Calculated properties

stibnite Sb2S3 (Pnma), boron on the antimony site, at the 4c position, 6 × S at ⟨d⟩ = 2.84 Å by r2SCAN+rVV10 → Q_Bader(B), q = 0 1.73 e, Q_Bader(B), q = -2 1.75 e